First-principles data

formula	space group	system	functional	volume per atom [Å³ per atom]
Ga3AlO6	R3	+3.6% uniaxial strain along [11-20]	SevenNet-l3i5 (machine-learned potential)	10
SnSi2O6	No. 21	(001)-plane biaxial strain: +0.8%	MACE-MPA-0 (machine-learned potential)	17